We ran r2SCAN+D3(BJ) on C9H5N (P-1) (at 1 GPa) (remark: doubtful) and found that its me* is 2.39 m0.
We ran MS2 on HfMnIrGe (F-43m) and found that its me* is 0.36 m0.
We ran HSE06+D3(BJ) on Ca2CrO3Br (P4/nmm) (remark: not the ground state) and found that its me* is 1.84 m0.
We ran vdW-DF on GaAl4As5 (I-4m2) (-1% uniaxial strain along [110]) and found that its me* is 0.35 m0.
We ran HSE on NaSrRhF6 (P312) (+1.6% biaxial strain parallel to (0001)) (remark: doubtful) and found that its me* is 4.26 m0.
When NaInSe2 (I-42d) (on the lattice of NaInS2) is calculated with r²SCAN, the me* is 0.23 m0.
We ran r2SCAN+D3(BJ) on C3H3ClN2O3 (P2_1/m) and found that its me* is 4.16 m0.
When Be4ZnS5 (I-4m2) is calculated with GGA-PBEsol (remark: doubtful), the me* is 0.43 m0.